Task: estimate the HSE06 result for WMoGe4 in Cmmm.
Answer: density of states within about 0.2 eV of the Fermi energy 0.083 states/eV per atom

Q: What does GGA-PBEsol give for Cl2HTl in R-3m?
A: The lowest zone-centre optic mode frequency (negative when imaginary) is 39.10 cm-1, the ⟨ε∞⟩ is 2.901, the directionally averaged long-wavelength refractive index is 1.703 and the birefringence Δn (ne − no) is 0.093.

Task: estimate the HSE06 result for CdLiNaO2 in C2/m (+2.25% equibiaxial strain in (001)) (remark: without LO-TO splitting).
Answer: top zone-centre optical mode 550 cm-1

Task: estimate the r²SCAN result for CdPb4STe4 in R-3m (uniaxial strain ε = +3% along [1-100]).
Answer: lowest zone-centre optic mode frequency (negative when imaginary) -26.10 cm-1